Computed values

* AgHBr<sub>3</sub> (P-1, No. 2): r²SCAN+rVV10 shifted to the HSE06 gap refractive index at 589 nm in a direction 36° from the a axis 1.88, refractive index at 589 nm in a direction 44° from the b axis 2.06, refractive index n for 589 nm light polarised at 35° to the c axis 2.84
* C<sub>16</sub>H<sub>12</sub>CdN<sub>10</sub>S<sub>2</sub> (P-1, No. 2): r²SCAN+rVV10 shifted to the HSE06 gap refractive index at 589 nm in a direction 35° from the b axis 1.61, refractive index at 589 nm in a direction 49° from the a axis 1.93, refractive index at 589 nm in a direction 45° from the a axis 2.01
* Ag2CrF5 (Immm): r²SCAN+U shifted to the HSE06 gap refractive index n<sub>a</sub> at 589 nm 1.66, refractive index for 589 nm light polarised parallel to the b-axis 1.71, real part of the refractive index for E ∥ c at 589 nm 1.76
* CaHfO3 (R-3c): r²SCAN shifted to the HSE06 gap ordinary index n<sub>o</sub> at 589 nm (E ⊥ c) 2.00, real part of the refractive index for E ∥ c at 589 nm 1.96